compound; system; theory; remark; QTAIM charge of the attacked Zr center [e]; Bader charge q(O) of the leaving atom [e]
amorphous-phase ZrO2; reaction Zr-O + HBr → Zr-Br + H-O of one molecule with one Zr-O bond, before the molecule arrives at one representative 2.18 Å Zr–O bond, attacked Zr coordinated by 7 O, leaving O by 3 Zr at 102° and 103° to that bond; r²SCAN+rVV10; a learned potential made the glass; 2.66; -1.29